| Compound | System | Method | Result |
|---|---|---|---|
| gaseous GeCl3(StBu)⁺ | doublet, cation of: (tert-butanethiolato)trichlorogermane | ωB97X-D3(BJ) | Ge-Cl distance (center to ligand) 2.084 Å; Ge-S distance 2.312 Å; smallest Cl-Ge-Cl angle 113 degrees; largest Cl-Ge-Cl angle 114 degrees; smallest Cl-Ge-S angle 101 degrees; largest Cl-Ge-S angle 109 degrees |
| intermediate in the aqueous cleavage of the Ge-Cl bond of Ge(OH)3-Cl by HF with H3O⁺ | 3 further explicit waters, etchant at 1 mol/L, its parts already together, associative path; at this point: adduct | B3LYP-D4/C-PCM | Ge-Cl distance (bond to the leaving group) 2.358 Å; Ge-F distance (new bond) 1.843 Å; angle between the new bond and the bond to the leaving group 179 degrees |